Simulation summary

AlFeNaH6 (P312, no. 149) was studied in r2SCAN+rVV10, where its calculated band gap equals 1.66 eV.
ordered Sn0.8Ge0.2Te0.8Se0.2 (R3m, no. 160) was studied in HSE06, where its calculated band gap equals 0.44 eV.
Within HSE06, YAlO3 (Pnma) is found to have a calculated band gap of 7.35 eV.
Ga2Sr3O6 (Cmc21, no. 36) was studied in r²SCAN, where its calculated band gap equals 3.35 eV.
Within r²SCAN, In7Y (Fm-3m, no. 225) is found to have a calculated band gap of 0.00 eV.
Within B3LYP, AlHg2CuS4 (I-4, no. 82) is found to have a calculated band gap of 1.49 eV.
ordered MgSe0.8S0.2 (Immm, no. 71) was studied in HSE06, where its calculated band gap equals 2.69 eV.
TbAsO4 (I41/amd) was studied in TASK (remark: 4f levels left out), where its calculated band gap equals 5.92 eV.
CsTe4 (P21/c) was studied in r²SCAN, where its calculated band gap equals 0.73 eV.
Within PBE0, CsSrLaF6 (I4mm) is found to have a calculated band gap of 8.10 eV.
ZnAg2SiTe4 (I-4, no. 82) was studied in HSE06, where its calculated band gap equals 1.52 eV.
TaGa2Sr2SbO10 (P-1, no. 2) was studied in HSE06, where its calculated band gap equals 4.83 eV.
In2BeS4 (I-42m, no. 121) was studied in HSE06, where its calculated band gap equals 2.79 eV.
alpha-Ca2SiO4 (P-3m1, no. 164) was studied in HSE06, where its calculated band gap equals 5.11 eV.
Within HSE06, Dy2CF2 (P-3m1, no. 164) (remark: 4f levels left out) is found to have a calculated band gap of 1.88 eV.
Within HSE06, CaZnSiO4·H2O (Cc) is found to have a calculated band gap of 5.66 eV.
ZrGeO4 (I41/a, no. 88) was studied in G0W0 with spin-orbit coupling, where its calculated band gap equals 6.39 eV.
Within r²SCAN, TaNb3In2C2 (P3m1) is found to have a calculated band gap of 0.00 eV.
Within r2SCAN+rVV10, Sn2ZrO6 (P-31m, no. 162) is found to have a calculated band gap of 3.96 eV.
CaAg2Se2 (P-3m1) was studied in an optimally tuned hybrid with spin-orbit coupling, where its calculated band gap equals 1.78 eV.
Within r2SCANh, TlTiTaO5 (Pnma) is found to have a calculated band gap of 3.77 eV.
NbTi12Li7O30 (R3, no. 146) was studied in r2SCANh, where its calculated band gap equals 4.08 eV.
MoW2Hf3B4 (Amm2, no. 38) was studied in r²SCAN, where its calculated band gap equals 0.00 eV.
HgMg2S3 (Fdd2, no. 43) was studied in evGW0, where its calculated band gap equals 3.47 eV.
Within HSE06, AlYCO (P63mc, no. 186) is found to have a calculated band gap of 2.24 eV.
Experiment gives SnS (Pnma) a band gap of 1.09 eV (orthorhombic, 300 K). Within HSE06, alpha-SnS (Pnma, no. 62) is found to have a calculated band gap of 1.11 eV.
MgBeSe2 (I-42d) was studied in DD-r2SCANH with spin-orbit coupling, where its calculated band gap equals 4.22 eV.
Within HSE06, Ra3CoC3N3 (P63/m, no. 176) is found to have a calculated band gap of 1.05 eV.
TaLaNaKO5 (P4/nmm, no. 129) was studied in HSE06, where its calculated band gap equals 5.15 eV.
Within HSE06, Cu3AsSe2S2 (Pmn21, no. 31) is found to have a calculated band gap of 0.60 eV.
Within HSE06, RuTiSbO6 (P312, no. 149) is found to have a calculated band gap of 1.81 eV.
When BN (hexagonal, P63/mmc) is measured, the band gap is 6.4 eV (approximate). Within r2SCAN+rVV10, BN (Fmm2, no. 42) is found to have a calculated band gap of 3.92 eV.